DFT results

1. 2-atom palladium cluster on the bare (0001) face of β-Si3N4, minimum-energy configuration found, non-reacted with the surface: rev-vdW-DF2 (remark: the same calculation in r2SCAN+rVV10 missed its lab check; the surface is metastable, as it has a lower form) per-atom dissociation energy of the supported cluster into isolated adatoms 0.02 eV, energy cost of splitting off one atom as an isolated adatom 0.05 eV, energy per atom relative to the bulk metal -0.05 eV, cohesive energy per atom of the adsorbed cluster, including its bonding to the surface, vs. free atoms (positive = bound) 4.07 eV
2. 3-atom Zn cluster on clean Si(100), p(2×2) asymmetric-dimer reconstruction, minimum-energy configuration found, non-reacted with the surface: r²SCAN+rVV10 (remark: this method missed its lab check; may include a change of the surface itself) per-atom dissociation energy of the supported cluster into isolated adatoms 0.12 eV, energy cost of splitting off one atom as an isolated adatom -0.03 eV, energy per atom relative to the bulk metal 0.06 eV, cohesive energy per atom of the adsorbed cluster, including its bonding to the surface, vs. free atoms (positive = bound) 1.63 eV
3. a 4-atom Zn cluster on α-cristobalite SiO2(101) with 4.9 F per nm², lowest form found, unreacted with the surface: HSE06+D3(BJ)//r²SCAN+rVV10 (remark: the same calculation in r2SCAN+rVV10 missed its lab check) per-atom dissociation energy of the supported cluster into isolated adatoms 0.09 eV, cohesive energy per atom of the adsorbed cluster, including its bonding to the surface, vs. free atoms (positive = bound) 0.34 eV, fragmentation energy into adsorbed clusters of 2 and 2 atoms 0.31 eV